Simulation summary

We ran HSE06//r²SCAN+rVV10 on initially bare Si(100), with buckled dimers (p(2×2)), after adsorbing 5.1 Cl per nm² (1.18 nm² cell) (remark: r2SCAN+rVV10 missed its lab check on level shifts) and found that its E_vac(modified) − E_vac(unmodified), each relative to the potential deep in the slab is 0.65 eV.